Computed values

## [Sc(NH3)(OH)(H2O)4]2+ in water, singlet octahedral complex
ωB97M-V/SMD//B3LYP-D4 with 12 explicit outer waters results
sum of IAO charges on the outer-shell water molecules: 0.61 e

## [NbOF4(H2O)]⁻(aq), singlet octahedral complex
ωB97M-V/SMD//B3LYP-D4 with 12 explicit outer waters results
sum of IAO charges on the outer-shell water molecules: -0.05 e

## aqueous [Fe(S2O3)(H2O)5]⁺, octahedral, sextet, ligand bound by 1 S; ligand, in any protonation state: thiosulfate
ωB97M-V/SMD//B3LYP-D4 with 12 explicit outer waters results
sum of IAO charges on the outer-shell water molecules: 0.50 e

## [La(NO3)(H2O)7]2+ in water, square antiprismatic, singlet, ligand bound by 1 O; ligand, in any protonation state: nitrate
ωB97M-V/SMD//B3LYP-D4 with 12 explicit outer waters results
sum of IAO charges on the outer-shell water molecules: 0.62 e

## [Ce(HSO4)(H2O)7]2+ in water, square antiprismatic, doublet, ligand bound by 1 sulfuryl O, protonated at sulfuryl O; ligand, in any protonation state: sulfate
ωB97M-V/SMD//B3LYP-D4 with 12 explicit outer waters results
sum of IAO charges on the outer-shell water molecules: 0.64 e

## [SnF3(OH)(H2O)2] dissolved in water, singlet octahedral complex
ωB97M-V/SMD//B3LYP-D4 with 12 explicit outer waters results
sum of IAO charges on the outer-shell water molecules: 0.21 e

## [CdF3(OH)(H2O)2]2- in aqueous media, singlet octahedral complex
ωB97M-V/SMD//B3LYP-D4 with 12 explicit outer waters results
sum of IAO charges on the outer-shell water molecules: -0.62 e

## [CrF2(OH)2(H2O)2]⁻(aq), octahedrally coordinated, quartet spin state
ωB97M-V/SMD//B3LYP-D4 with 12 explicit outer waters results
sum of IAO charges on the outer-shell water molecules: -0.27 e